orthorhombic BrSSb [Pnma], ε_biax = +1.2% in the (100) plane / PET-MAD-S 1.6+D3(BJ) (machine-learned potential) / strain energy Es 0.994 meV per atom / half-trace of the in-plane stress tensor (compression negative) 0.498 GPa
Ag [Fm-3m], +1% uniaxial strain along [001] / PET-OMat-S (machine-learned potential) / strain energy Es 0.194 meV per atom / σ (uniaxial, tension positive) 0.367 GPa